{"formula": "Ti2HfN3", "sg": "P-3m1, trigonal", "case": "neutral vacancy on the nitrogen sublattice (next to 6 Ti), 24-atom cell, from the pure elements", "xc": "PBE", "defect formation energy [eV]": 2.7}
{"formula": "HfO2", "sg": "P-3m1", "case": "Se substituting for O, 1 in 18", "xc": "SevenNet-0+D3(BJ) (machine-learned potential)", "substitutional energy [eV]": 3.7}